Simulation summary

orthorhombic CSi<sub>10</sub>Sn in C222, #21 / optB88-vdW (remark: doubtful: it includes the strain energy of another functional's geometry) / heat of formation 0.15 eV atom⁻¹
monoclinic HfO<sub>12</sub>PbSi<sub>2</sub>Zr<sub>2</sub> in C2, #5 / SevenNet-0 (machine-learned potential) / heat of formation -2.61 eV atom⁻¹
YAg4In in F-43m / PBEsol (remark: doubtful: it includes the strain energy of another functional's geometry) / heat of formation -0.26 eV atom⁻¹
trigonal AlCInO in P3m1, #156 / PBEsol / heat of formation -0.58 eV atom⁻¹
monoclinic ordered Bi<sub>2</sub>S<sub>1.5</sub>Te<sub>1.5</sub> in C2/m, #12, ultrathin sheet, 1 layer / LDA / heat of formation -0.20 eV atom⁻¹
trigonal CuInNi in P3m1, #156 / PBE (remark: doubtful: it includes the strain energy of another functional's geometry) / heat of formation 0.09 eV atom⁻¹
rhombohedral ordered Na<sub>0.5</sub>Li<sub>0.5</sub>Ta<sub>0.5</sub>Nb<sub>0.5</sub>O<sub>3</sub> in R3, #146 / MACE-MPA-0 (machine-learned potential) / heat of formation -2.71 eV atom⁻¹
orthorhombic O<sub>9</sub>Sr<sub>3</sub>Ti<sub>2</sub>Zr in Cmmm, #65 / LDA / heat of formation -3.60 eV atom⁻¹
CdZnS2 in P3m1 / PBEsol / heat of formation -0.70 eV atom⁻¹
orthorhombic AlGa<sub>2</sub>Sb<sub>3</sub> in C222<sub>1</sub>, #20 / r2SCAN+D3(BJ)-ATM (remark: doubtful: it includes the strain energy of another functional's geometry) / heat of formation -0.22 eV atom⁻¹
MoSeTe in Pm / LDA (remark: doubtful: it includes the strain energy of another functional's geometry) / heat of formation -0.43 eV atom⁻¹
orthorhombic CoFe<sub>2</sub>Rh in Cmcm, #63 / PBE / heat of formation -0.03 eV atom⁻¹